Y4Ga2Al in R-3m; r2SCAN+SOC; DOS near EF (about ±0.2 eV) 0.851 states/eV per atom
Si5CGe4 in I-4m2, +2.4% shear strain between [110] and [001]; PBEsol; DOS near EF (about ±0.2 eV) 0.088 states/eV per atom; strain energy Es 2.474 meV per atom; shearing stress 1.773 GPa
Hf4N in Cmmm, with the lattice vectors of Ti4N; HISS; DOS near EF (about ±0.2 eV) 0.262 states/eV per atom
TiIr2In in Fm-3m; r2SCAN+rVV10; DOS near EF (about ±0.2 eV) 1.166 states/eV per atom; mean Fermi speed 2.106 10⁵ m/s